First-principles data

Si(100)-(2×1), with one Cl on each dimer atom, Ga atom (in C4H10Ga; bonded to 2 C, and to Cl of the surface) of reacted GaEt3 (split into C4H10ClGa (with Cl from the slab, with no bond to the surface) and C2H5 (on Si)), coverage 0.85 per nm² / r2SCAN+rVV10 (remark: other products may be lower) / bond length Ga-C: 1.96 Å / bond length Ga-Cl (to the surface): 2.18 Å / height above the adsorbate-free surface's top heavy atom: 2.8 Å
interstitial Si inside the layer in free-standing monolayer 2H-MoTe2 / HSE06 hybrid DFT (remark: the defect holds the carrier little better than the perfect sheet does; a charge is only barely stable; such values missed their lab check) / transition level above valence band (0/-1): 1.53 eV / transition level below conduction band (0/-1): 0.04 eV / transition level relative to the vacuum level (0/-1): -3.68 eV
cubic diamond (C), nearest-neighbor B_C–H_i pair, most stable geometry for each charge state / r2SCAN meta-GGA (remark: the pair may not be bound) / lowest principal value of the elastic dipole (positive if it expands the crystal) (charge -2, Fermi level at the valence band top): 8.2 eV / middle principal value of the elastic dipole (positive if it expands the crystal) (charge -2, Fermi level at the valence band top): 8.3 eV / highest principal value of the elastic dipole (positive if it expands the crystal) (charge -2, Fermi level at the valence band top): 46.3 eV
wurtzite GaN with Y on 33.3% of the cation sites, (0001) film at -2% biaxial strain, one quasi-random Ga32Y16N48 cell, lowest unconstrained path found for polarization reversal in 48 formula units / HSE06 on r2SCAN+rVV10 geometries (remark: not checked against measurements) / switching barrier: 41.1 meV per formula unit